DFT results

Pt-site Zn (4-fold site) in YPt4Ga2Al in R-3m (1/16 substitution) was studied in r²SCAN, where its electronic density of states near the Fermi level (within about 0.4 eV) equals 0.293 states/eV per atom.
Within HSE06, Rh3NiB2 in C2/m is found to have a theoretical bandgap of 0.00 eV.
The (110) surface of NiAlP in F-43m (15.4 Å film) was studied in r²SCAN, where its work function φ equals 4.37 eV.
A neutral W self-interstitial in W3MoS7Se in Pm (24-atom supercell, elemental reference states) was studied in mBEEF (remark: doubtful: it includes the strain energy of another functional's geometry), where its E_f equals 4.55 eV.
Within TM, Cd substituting for Pd in La2Ir3PdAl4 in P-4m2 (1 in 4) (remark: doubtful: it includes the strain energy of another functional's geometry) is found to have a substitution energy E_sub of 1.90 eV.
Within HSE06, a (001)-oriented surface of CsAuSe3 in C2/c (7.1 Å thin film) is found to have an E_vac − E_CBM of 2.97 eV.
Within SOGGA, the (001) surface of NaCuF3 in Pnma (10.7 Å film) is found to have a magnetic moment of 0.10 μ_B/atom.
The (10-10) surface of YScIr in P-62m (18.3 Å film) was studied in r²SCAN+SOC, where its electronic density of states near the Fermi level (within about 0.2 eV) equals 1.008 states/eV per atom.
The (100) surface of NpRh2Ge2 in I4/mmm (4.0 Å film) was studied in LDA, where its electronic density of states near the Fermi level (within about 0.2 eV) equals 2.361 states/eV per atom and its spin polarisation near the Fermi level equals 80.30 %.
A (110)-oriented surface of B2 ScIr in Pm-3m (11.3 Å thin film) was studied in rVV10 (remark: doubtful: it includes the strain energy of another functional's geometry), where its surface energy σ equals 1.96 J/m2.
Within HSEsol, NaLiTiF6 in P312 (remark: doubtful: it includes the strain energy of another functional's geometry) is found to have a formation energy referenced to the P-31m phases of Li2TiF6 and Na2TiF6 of 16.41 meV atom⁻¹.
A (001)-oriented surface of BiAlO3 in Pcca (19.6 Å thin film) was studied in HSE06, where its average nearest-neighbor distance equals 1.844 Å, its distance between the top and bottom atomic planes of the slab equals 17.86 Å and its min. internuclear distance equals 1.706 Å.
A neutral S vacancy in Mo2SSe2Te in P3m1 (24-atom cell) was studied in r²SCAN+rVV10, where its average outward movement of the atoms coordinating the defect site equals -0.004 Å and its max. displacement of host atoms equals 0.075 Å.
Within LDA, a neutral O vacancy in CrOF3 in P41 (40 atoms per supercell) is found to have a theoretical energy gap between occupied and unoccupied states of 0.214 eV.
A neutral C interstitial in RhZn2Ga in P63/mmc (32 atoms per supercell) was studied in r²SCAN, where its max. displacement of host atoms equals 2.371 Å.
Within PBEsol+DMFT, a sheet of NbCo2Te3 in P21/m (2 layers) is found to have a maximum PM-phase persistent d-shell moment of 1.039 μ_B, a largest instantaneous d-electron local moment of 1.754 μ_B and a m*/m_band of 2.079.
TiMnSb in P4/nmm was studied in HSE06, where its electronic density of states near the Fermi level (within about 0.2 eV) equals 0.248 states/eV per atom.
Within HISS, neutral Ca on the Pd site in Ca3Pd2As4 in C2/m (36 atoms per supercell) is found to have an electronic density of states near the Fermi level (within about 0.4 eV) of 0.186 states/eV per atom.
A (001)-oriented surface of NaSO4 in P-1 (5.8 Å thin film) was studied in HSE06, where its average nearest-neighbor distance equals 1.590 Å, its distance between the top and bottom atomic planes of the slab equals 4.629 Å and its min. internuclear distance equals 1.435 Å.
Ag4Cu in P4/mmm was studied in PET-MAD-S 1.6 (machine-learned potential), where its formation energy per atom equals 0.05 eV/atom.
Cs4Ga2H8ClF in I4/mmm was studied in HSE06, where its theoretical bandgap equals 1.83 eV.
Within PBEsol, Pt-site Ni in TaPtCuZn in F-43m (1/8 substitution) is found to have a substitution energy E_sub of 0.81 eV.
Zn3Cd5Hg2Se2Te8 in Pm was studied in HSE06, where its theoretical bandgap equals 0.85 eV.
Within TASK, a (101)-oriented surface of Ti2TaMn3 in P4/mmm (11.3 Å thin film) (remark: doubtful) is found to have an electronic density of states near the Fermi level (within about 0.2 eV) of 0.931 states/eV per atom.